Simulation summary

Q: What does r²SCAN+rVV10 give for the ligand transfer O* + SOCl2 → O-SOCl* + Cl*, which hands Cl to a top Si atom (originally bonded to 4 O) on amorphous SiO$_2$ with 1.4 free OH groups per square nanometre (1.45 nm² surface cell) (remark: one patch of a glass that a learned potential made; the site is in a strained three-membered ring; the surface is metastable, as it has a lower form)?
A: The Cl-Si distance at the transition state (a bond that the reaction forms) is 2.27 Å, the S-O distance at the transition state (a bond that the reaction forms) is 2.19 Å, the S-Cl distance at the transition state (a bond that the reaction breaks) is 2.32 Å and the lower bound on the transition state's imaginary frequency is 170 cm-1.

Q: What does r²SCAN+rVV10 give for the reaction SiH2Cl* → SiH2* + Cl* (decomposition of an adsorbed fragment; the group's Cl moves to a surface Si atom that is three or more bonds from its site, and its Si atom bonds to a surface Si atom that is two bonds from its site) at the two atoms of one dimer (Si-SiH2Cl and Si-Cl) on otherwise clean Si(001)-2×1 with one P atom in the nearest like top site not bonded to the site (2.36 nm² surface cell)?
A: The Cl-Si distance at the transition state (a bond that the reaction forms) is 2.29 Å, the Si-Si distance at the transition state (a bond that the reaction forms) is 3.09 Å, the Si-Cl distance at the transition state (a bond that the reaction breaks) is 2.51 Å and the lower bound on the transition state's imaginary frequency is 176 cm-1.

Task: estimate the r²SCAN+rVV10 result for the reaction SiH2Cl* → SiH2* + Cl* (decomposition of an adsorbed fragment; the group's Cl moves to a surface Si atom that is three or more bonds from its site, and its Si atom bonds to a surface Si atom that is two bonds from its site) at the two atoms of one dimer (Ge-SiH2Cl and Ge-Cl) on otherwise clean Si(001)-(2×1) surface (2.36 nm² surface cell).
Answer: Cl-Si distance at the transition state (a bond that the reaction forms) 2.30 Å, Si-Si distance at the transition state (a bond that the reaction forms) 3.07 Å, Si-Cl distance at the transition state (a bond that the reaction breaks) 2.49 Å and lower bound on the transition state's imaginary frequency 177 cm-1

Task: estimate the r²SCAN+rVV10 result for the reaction SiH2Cl* → SiH2* + Cl* (decomposition of an adsorbed fragment; the group's Cl moves to a surface Si atom that is three or more bonds from its site, and its Si atom bonds to a surface Si atom that is two bonds from its site) at the two atoms of one dimer (Si-SiH2Cl and Si-Cl) on otherwise clean 2×1-reconstructed Si(001) under an in-plane strain of +1.5% (2.44 nm² surface cell) (remark: a bare dimer is flat rather than buckled in some state; on this stretched face a flat dimer may be lower).
Answer: Cl-Si distance at the transition state (a bond that the reaction forms) 2.31 Å, Si-Si distance at the transition state (a bond that the reaction forms) 3.15 Å, Si-Cl distance at the transition state (a bond that the reaction breaks) 2.56 Å and lower bound on the transition state's imaginary frequency 194 cm-1

Q: What does r²SCAN+rVV10 give for the ligand transfer F* + HCl → Cl* + HF, which hands Cl to a top Si atom (originally bonded to 3 N and 1 F) on β-Si$_3$N$_4$(0001) facet functionalized with F at 6.0/nm² and NH at 6.0/nm² (1.50 nm² surface cell)?
A: The Cl-Si distance at the transition state (a bond that the reaction forms) is 2.43 Å, the H-F distance at the transition state (a bond that the reaction forms) is 1.04 Å, the H-Cl distance at the transition state (a bond that the reaction breaks) is 1.63 Å, the F-Si distance at the transition state (a bond that the reaction breaks) is 2.13 Å and the lower bound on the transition state's imaginary frequency is 233 cm-1.